Simulation summary

We ran HSE06 on tetragonal Pd4AgGaP [#123] (using the Pd4CuGaP cell parameters) and found that its electronic density of states near the Fermi level (within about 0.2 eV) is 0.388 states/eV per atom.